EuGe2-type CaSi<sub>2</sub>(0001) slab, terminated by Si over Si / r²SCAN / work function φ 4.59 eV
In1 Li2 Pt1(111) slab (space group No. 216), terminated by Li over In / r²SCAN / work function φ 2.88 eV
RuIrPdPt (space group P4mm), (001) surface, ending in Pd over Ir / r²SCAN / work function φ 4.83 eV
Ta5NbC6 (space group C2/m), (131) surface, ending in Ta5NbC6 over Ta5NbC6 / r²SCAN / work function φ 3.57 eV